Calculated properties

Calculations on $\mathrm{I_{i}}$ migration in RhSi (space group Pnma) (at rest I takes a site of Si and pushes that atom out, at the highest saddle for diffusion within the (100) plane, I next to 4 Rh and 6 Si, host Si/Rh displaced off the lattice sites) with DFT-r2SCAN yield a d$_{min}$(I-Rh) of 2.42 Å, a d$_{min}$(I-Si) of 2.53 Å, a distance from I to the nearest ideal Si lattice site (vacant) of 0.97 Å and a d(I–nearest vacant Rh site) of 1.7 Å.
With RPBE//rev-vdW-DF2, we obtain for the reaction TaH3Cp2(g) + 6 SiH2I2(g) → TaSi2(s) + cyclo[CH(SiH3)CHCHCHCH](g) + 3 SiI4(g) + 5/3 CH3CCH(g) + 31/6 H2(g) (remark: this method missed its lab check, putting depositions too far uphill) an electronic reaction energy ΔE$_r$ of 1.67 eV, a reaction Gibbs energy at 200 °C with all gaseous species at partial pressures of 1 bar of -0.50 eV, a reaction Gibbs energy at 300 °C with all gaseous species at partial pressures of 1 bar of -0.93 eV and a reaction Gibbs energy at 400 °C with all gaseous species at partial pressures of 1 bar of -1.36 eV.
Calculations on interstitial H near the interface of orthorhombic HfO2(100) on amorphous Al2O3 (1.5 Å into the orthorhombic HfO2 from interface 1, bonded to 1 Hf + 1 O at charge +1, bonded to 2 Hf at charge -1) with HISS (remark: one site in one model; the H stays a proton, with its electrons on the stack's own atoms; the same calculation in HSE06 missed its lab check) yield a U_eff = E(q+1) + E(q−1) − 2E(q) at q = 0 of -3.17 eV.
Calculations on a C atom (bonded to H and 2 C, and to 2 Mo of the surface; one of 2 alike) of intact adsorbed Ru(acac)3 on adsorbate-free Mo(110) (coverage 0.65 per nm²) with r2SCAN on r2SCAN+rVV10 geometries (remark: partly dissociated, with a bond stretched by over 18%; at best metastable, as a reacted form is lower) yield a net Bader charge of the carbon atom in the ground state of -0.24 e, an atoms-in-molecules (AIM) charge on C with the core vacancy present and its charge counted of -1.21 e and a ΔN$_{Bader}$ of the adsorbate (core-hole state minus ground state, overestimates charge transfer) of 0.84.
With DFT-HSE06, we obtain for $\mathrm{Rh_{Zn}}$ in wurtzite ZnO (charge +1, spin 1, about C3v symmetry, nucleus: O with 3 Zn at 2.01 Å and 1 Rh at 2.07 Å, 2.07 Å from the atom with the most spin) a principal component of A(¹⁷O) with the smallest absolute value of -1.73 MHz, an oxygen-17 hyperfine interaction tensor eigenvalue with the middle absolute value of -1.73 MHz, a ¹⁷O principal hyperfine coupling constant (largest in magnitude) of 2.61 MHz and a core-polarization contribution to the ¹⁷O isotropic hyperfine coupling constant of -0.51 MHz.
Calculations on the recoil ejection of SiF(NH2) from the surface of NH$_2$/NH-terminated a-Si$_3$N$_4$, reconstructed, then dosed with HF at 3.4 nm⁻² (kick along the outward normal to the group SiF(NH2) as a whole, which has 2 Si-N bonds to the surface and whose Si lies 2.02 Å below the highest atom, 1.16 nm² cell at 0 K) with RPBE on r2SCAN geometries (remark: not checked against measurements; a learned potential made the glass) yield a frozen-fragment dissociation energy for loss of neutral SiF(NH$_2$) of 7.21 eV.
Calculations on an O atom (bonded to 4 In; 3.34 Å from the defect) at interstitial H (charge -1; as a hydroxyl; nearest metals In at 2.6 Å, In at 2.7 Å, In at 2.7 Å, In at 2.9 Å and In at 2.9 Å) in In$_2$O$_3$ with an amorphous structure with DFT-r2SCAN (remark: not checked against measurements; a learned potential made the glass; metals trap two of the electrons, and in HSE06 such forms are almost never as stable as charge +1; includes a lasting rearrangement of the glass; without the cell's charged background, about 0.2 eV higher per unit of positive charge; with the core hole its sign may differ) yield an initial-state chemical shift of the O 1s binding energy from its mean in the defect-free film of -0.05 eV and a defect-induced initial-state shift in the O 1s binding energy of the same atom of -0.21 eV.
With DFT-HSE06, we obtain for $\mathrm{C_{i}}$ in cubic InP (space group F-43m) (in the lowest form on its migration path) (remark: the same calculation in r2SCAN missed its lab check) a relaxation volume in charge state 0 of 15.6 Å3.
Calculations on an O atom (bonded to 3 Ga; to 2 Ga and 1 Zn without the defect; 3.98 Å from the defect) at an O vacancy (charge 0; the missing O was bonded to 2 Ga and 1 Zn; nearest metals Ga at 1.4 Å, Ga at 1.6 Å, Zn at 2.4 Å, Ga at 3.1 Å and Ga at 3.3 Å) in gallium zinc oxide (amorphous, 2 Ga per 1 Zn) with DFT-r2SCAN (remark: such values missed their lab check; a learned potential made the glass) yield a NQCC C_Q for ¹⁷O of 4.14 MHz and a η$_Q$ of 0.85.
With DFT-r2SCAN, we obtain for an O atom (bonded to 2 In and 1 Ga; 2.76 Å from the defect) at interstitial H (charge -1; as a hydroxyl; nearest metals Ga at 2.3 Å, Ga at 2.6 Å, In at 2.6 Å, Ga at 2.7 Å and In at 2.7 Å) in indium gallium oxide (amorphous, 1 In per 1 Ga) (remark: such values missed their lab check; a learned potential made the glass; metals trap two of the electrons, and in HSE06 such forms are almost never as stable as charge +1; includes a lasting rearrangement of the glass) a NQCC C_Q for ¹⁷O of 5.88 MHz and a η$_Q$ of 0.32.
Calculations on a Cl atom (in Cl3Si; bonded to Si; one of 3 alike) of reacted SiCl4 (split into Cl3Si (on O) and Cl (on Hf)) on F/a-HfO$_2$ at 6.7 F atoms nm⁻² (coverage 0.84 per nm²) with HSE06 ΔSCF on r2SCAN+rVV10 geometries (remark: not checked against measurements; one small patch, and a learned potential made the glass; the surface is metastable, as it has a lower form; other products may be lower) yield a Cl 2p3/2 binding energy shift relative to Cl bonded to Si in gas-phase SiCl$_4$ of -1.07 eV.
With r2SCAN+rVV10, we obtain for the reaction HCl(g) → HCl(surface, split or whole) on 0.8 HCl/nm² adsorbed on hydroxylated monoclinic ZrO$_2$(-111) with an initial bridging-OH coverage of 4.5 nm⁻² (1.33 nm² cell) (remark: not checked against measurements; a rebuilt layer, which a real surface needn't reach) an average ΔE of reaction over the coverage range from zero to the present coverage of -1.91 eV.